{"formula": "unsupported (101) thin film of I41/amd anatase TiO2 with a thickness of 6 metal-atom layers", "case": "2×1 in-plane supercell, bare slab, 2 Lu replacing Ti plus 1 O vacancy in a 39 Å² cell, dopants in the topmost cation layer", "xc": "LDA on r2SCAN+rVV10 geometries", "remark": "the same calculation in r2SCAN+rVV10 missed its lab check", "Lu dopant segregation energy referenced to the mid-film position, negative for favorable segregation [eV per Lu]": -0.177}
{"formula": "free-standing (0001) film of 6 cation layers cut from hexagonal (P-3m1) La2O3", "case": "clean 2×2 slab cell, 1 Lu replacing La per 53 Å² cell, dopants in the surface cation layer, indices w.r.t. the 3.9 × 3.9 × 6.1 Å cell", "xc": "one-shot HSE06 on r2SCAN+rVV10 orbitals and geometries", "remark": "the same calculation in r2SCAN+rVV10 missed its lab check", "Lu dopant segregation energy referenced to the mid-film position, negative for favorable segregation [eV per Lu]": 0.360}
{"formula": "m-ZrO2 (001) slab in vacuum (P21/c, 6 cation layers)", "case": "2×1 in-plane supercell, bare slab, 2 Lu replacing Zr plus 1 O vacancy in a 54 Å² cell, dopants in the topmost cation layer", "xc": "r2SCAN+rVV10", "remark": "this method missed its lab check; the doped film is only metastable with the dopants in the middle", "Lu dopant segregation energy referenced to the mid-film position, negative for favorable segregation [eV per Lu]": -0.407}